Computed values

- Sn3Nb2Zr3 (space group #193), In substitutional on Sn (InSn), 1 out of 12: GGA-PBEsol ΔE_sub 0.7 eV
- BiGa2Au9 (space group #191), Zn substitutional on Ga (ZnGa), 1 out of 6: r²SCAN+D3(BJ)-ATM ΔE_sub -0.1 eV
- In7P2Sb5 (space group #1), Ge substitutional on Sb (GeSb) (site 5 of 5), 1 out of 10: GGA-PBEsol ΔE_sub 0.6 eV
- UOs2Si2 (space group Fmmm), As substituting for Si, 1 in 16: SevenNet-0 (machine-learned potential) ΔE_sub 0.8 eV
- Al3FeTi3Si2 (space group #157), As substitutional on Si (AsSi), 1 out of 6: LAK (remark: doubtful: it includes the strain energy of another functional's geometry) ΔE_sub 0.2 eV
- TaTiC2 (space group #99), Pb substitutional on Ta (PbTa) (site 1 of 3), 1 out of 12: HSE ΔE_sub 9.2 eV
- β-Ga2Se3 (space group #9), Ca substitutional on Ga (CaGa) (site 2 of 2), 1 out of 20: GGA-PBEsol ΔE_sub -0.9 eV
- La2W2O9 (space group P-1), S substituting for O (site 7 of 9), 1 in 18: LDA (remark: doubtful: it includes the strain energy of another functional's geometry) ΔE_sub 4.4 eV
- Sn3Pd12Ta (space group #123), Sb substitutional on Sn (SbSn) (site 2 of 2), 1 out of 6: GGA-PBEsol ΔE_sub 0.7 eV
- Ni2TbSi2 (space group #139), Ga substitutional on Si (GaSi), 1 out of 10: GGA-PBEsol ΔE_sub 0.9 eV
- W2N3 (space group #194), O substitutional on N (ON) (3-fold site), 1 out of 24: rVV10 ΔE_sub -3.1 eV
- Chevrel-phase Mo6NaSe8, P substitutional on Se (PSe) (next to 4 Mo), 1 out of 16: HSE (remark: doubtful: it includes the strain energy of another functional's geometry) ΔE_sub 0.7 eV
- RhRuMgSi (space group #216), Sn substitutional on Si (SnSi), 1 out of 8: rev-vdW-DF2 (remark: doubtful: it includes the strain energy of another functional's geometry) ΔE_sub 1.7 eV
- orthorhombic perovskite ZnGeO3, Sn substitutional on Zn (SnZn), 1 out of 8: MACE-MPA-0 (machine-learned potential) ΔE_sub 0.9 eV
- Li2LaBiSe4 (space group P2/m), Cl substituting for Se (next to 2 Bi, 1 La and 3 Li), 1 in 16: r²SCAN (remark: doubtful) ΔE_sub -0.1 eV
- ordered Mg0.25Hg0.75Se0.5Te0.5 (space group #25), Ga substitutional on Hg (GaHg) (next to 2 Se and 2 Te), 1 out of 12: BEEF-vdW (remark: doubtful: it includes the strain energy of another functional's geometry) ΔE_sub -0.6 eV
- HfGeO4 (space group #125), Ti substitutional on Hf (TiHf), 1 out of 8: GGA-PBEsol ΔE_sub 2.3 eV
- 2H-WTe2, Ca substitutional on W (CaW), 1 out of 8: rVV10 ΔE_sub -0.3 eV
- SnHgCu2SSe3 (space group #8), In substitutional on Sn (InSn), 1 out of 4: r²SCAN ΔE_sub -0.5 eV
- Ta4Ba5O15 (space group #164), In substitutional on Ta (InTa) (3-fold site), 1 out of 4: mBEEF (remark: doubtful: it includes the strain energy of another functional's geometry) ΔE_sub 8.9 eV
- Al4AgAu3La2 (space group #21), Pb substitutional on Al (PbAl) (site 2 of 3), 1 out of 12: HSE ΔE_sub 1.0 eV
- Ca2GeS4 (space group Ama2), Al substituting for Ge, 1 in 4: GGA-PBEsol ΔE_sub -0.3 eV
- ordered Cd0.125Hg0.5Zn0.375Te (space group #8), Ga substitutional on Hg (GaHg) (site 1 of 4), 1 out of 12: r²SCAN+rVV10 (remark: doubtful: it includes the strain energy of another functional's geometry) ΔE_sub 0.2 eV
- Ba3Mg2Cu2Sb4 (space group P-3m1), Sn substituting for Sb (4-fold site), 1 in 16: GGA-PBEsol ΔE_sub 1.3 eV